Computed values

reaction chd* → cyclo[CH2CHCHCHCHCH]* + H* on Al/Ru-terminated RuAl(110), chd: 1,3-cyclohexadiene / r²SCAN+rVV10//rev-vdW-DF2 (remark: the same calculation in rev-vdW-DF2 missed its lab check; the slab's lower magnetic state isn't used) / intrinsic activation energy of the surface step, from the adsorbed reactant 0.00 eV / transition-state energy relative to the gas-phase reactant -2.31 eV
the reaction Rh(CH2CHCHCH2)(Cp)* → Rh(cyclo[CCHCHCHCH])(CH2CHCHCH2)* + H* on Rh(111) precovered with 7.6 CO per nm², 1.57 nm² cell / r²SCAN+rVV10//rev-vdW-DF2 (remark: the same calculation in rev-vdW-DF2 missed its lab check on clean surfaces' barriers; an adsorbate's ring lies on the surface, and has nearly left its metal; the barrier may be too low, as DFT didn't follow the whole path; the slab's lower magnetic state isn't used) / intrinsic activation energy of the surface step, from the adsorbed reactant 0.83 eV
HCOOH* dissociation to CHOH* + O* on CH₂CHCH₂/Ir(111) with 2.9 CH₂CHCH₂ species/nm², lateral cell area: 1.03 nm² / rev-vdW-DF2 (remark: this method missed its lab check on clean surfaces' barriers) / intrinsic activation energy of the surface step, from the adsorbed reactant 0.92 eV / reverse barrier referenced to the products adsorbed separately 0.72 eV / ΔΔE_TS (covered − clean, each vs. gas phase) 0.12 eV
the reaction Mo(CH2CHCHCH2)3* → Mo(CH2CHCHCH2)2(CH2CHCHCH)* + H* on Mo(110) / RPBE//rev-vdW-DF2 / intrinsic activation energy of the surface step, from the adsorbed reactant 0.24 eV / transition-state energy relative to the gas-phase reactant -3.20 eV
surface reaction SiClI₃_ads → SiClI₂_ads + I_ads on CoSi₂(110), Co/Si termination / r²SCAN+rVV10//rev-vdW-DF2 (remark: the same calculation in rev-vdW-DF2 missed its lab check) / intrinsic activation energy of the surface step, from the adsorbed reactant 0.20 eV / transition-state energy relative to the gas-phase reactant -1.04 eV
the reaction Ta(CH3)3(NH)Cl2* → Ta(CH3)2(NH)Cl2* + CH3* on N-terminated ε-TaN(10-11) / optB88-vdW//rev-vdW-DF2 (remark: the same calculation in rev-vdW-DF2 missed its lab check) / intrinsic activation energy of the surface step, from the adsorbed reactant 0.10 eV
SiH₃CH₃* dissociation to CH₃* and SiH₃* on the Si-terminated Mo₃Si(110) surface at a precoverage of 7.4 Br nm⁻², lateral cell area: 1.35 nm² / r²SCAN+rVV10//rev-vdW-DF2 (remark: the same calculation in rev-vdW-DF2 missed its lab check on clean surfaces' barriers) / intrinsic activation energy of the surface step, from the adsorbed reactant 1.26 eV / transition-state energy relative to the gas-phase reactant 1.02 eV
Al(CH₃)₃F* dissociation into Al(CH₃)₃* and F* on Al-terminated Al₃Ta(110) with 8.6 preadsorbed C atoms per nm², lateral cell area: 1.4 nm² / rev-vdW-DF2 (remark: this method missed its lab check on clean surfaces' barriers; the surface itself rearranges; the layer rearranges into a lower form than its reference; the layer has a lower arrangement that the search missed; counts from the reactant's rearranged layer; may include a further rebuilding of the surface; further bonds break past the saddle) / intrinsic activation energy of the surface step, from the adsorbed reactant 0.99 eV